Simulation summary

A neutral Mg-on-Ba antisite in Ba2MgGa4Al3 in P-4m2 (30-atom cell) was studied in optB88-vdW, where its electronic DOS in a window of about ±0.4 eV centered on the Fermi energy equals 0.343 states/eV per atom.
Within r2SCAN+SOC, the Au_{Zn}^× defect in Au3 Ba4 Zn1 in Pmm2, No. 25 (simulation box of 32 atoms) is found to have an electronic DOS in a window of about ±0.4 eV centered on the Fermi energy of 0.727 states/eV per atom.
The Be_{Al} defect (next to 3 C) in Al8 C3 N4 in R-3m, No. 166 (1 of 24 replaced) was studied in r2SCAN+SOC, where its electronic DOS in a window of about ±0.4 eV centered on the Fermi energy equals 0.108 states/eV per atom.
The Fe_{Cu} defect in Al1 Cu2 Ti1 in P6_3/mmc, No. 194 (1 of 16 replaced) was studied in GGA-PBEsol (remark: doubtful: the average over energy may be far from the value at the Fermi level itself, and can even change the other way), where its electronic DOS in a window of about ±0.4 eV centered on the Fermi energy equals 0.493 states/eV per atom.
The Gd_{Y} defect in O1 Se2 Sn1 Y1 in Cmme, No. 67 (1 of 6 replaced) was studied in HSE06+D3(BJ), where its electronic DOS in a window of about ±0.4 eV centered on the Fermi energy equals 0.131 states/eV per atom, its spin polarization near EF equals 0.01 %, its net μ_spin per cell equals 7 μB and its highest spin moment of any atom equals 6.942 μB.
Within r2SCAN+SOC, the Hf_{Ta} defect in Mo1 Nb2 P5 Ta2 in P-6m2, No. 187 (1 of 6 replaced) is found to have an electronic DOS in a window of about ±0.4 eV centered on the Fermi energy of 0.271 states/eV per atom.
Within vdW-DF3-opt2, the v_{Nb}^× defect in Mg1 Nb1 Pt2 in P4/mmm, No. 123 (simulation box of 32 atoms) is found to have an electronic DOS in a window of about ±0.4 eV centered on the Fermi energy of 0.503 states/eV per atom.
Within SCAN+rVV10, Li substituting for Mg in MgYAu2 in P63/mmc (1 in 8) is found to have an electronic DOS in a window of about ±0.4 eV centered on the Fermi energy of 0.502 states/eV per atom.
The v_{Ge}^× defect (site 7 of 13) in Ge13 Sn3 in Cm, No. 8 (simulation box of 48 atoms) was studied in GGA-PBEsol (remark: doubtful: a label or description may not fit the structure that was computed), where its electronic DOS in a window of about ±0.4 eV centered on the Fermi energy equals 0.185 states/eV per atom.
Within GGA-PBEsol, the Ag_{Sn}^× defect (next to 2 Ag and 5 Au) in Ag1 Au7 In6 Sn2 in Pmm2, No. 25 (simulation box of 32 atoms) is found to have an electronic DOS in a window of about ±0.4 eV centered on the Fermi energy of 0.319 states/eV per atom.
Within r2SCAN+rVV10, the Sn_{Sb} defect (4-fold site) in Ir1 La2 Ni4 Sb3 in P-4m2, No. 115 (8.33% Sn doping) is found to have an electronic DOS in a window of about ±0.4 eV centered on the Fermi energy of 0.841 states/eV per atom.
Co1 Ni2 Pt3 in C2/m, No. 12 was studied in r²SCAN (remark: doubtful: the cells may be in different spin or electronic states, so their differences needn't come from the stated change), where its electronic DOS in a window of about ±0.4 eV centered on the Fermi energy equals 0.960 states/eV per atom and its spin polarization near EF equals -61.69 %.